First-principles data

We ran r2SCAN+rVV10 on Tl2US4 (Pbam) and found that its calculated smallest direct gap is 0.71 eV and its calculated Eg (with SOC) is 0.41 eV.
When Li2GeVO5 (P4/nmm) is calculated with r2SCAN+U shifted to the HSE06 gap, the ordinary refractive index at 589 nm is 1.82 and the refractive index n in the crystallographic c direction at λ = 589 nm is 1.93.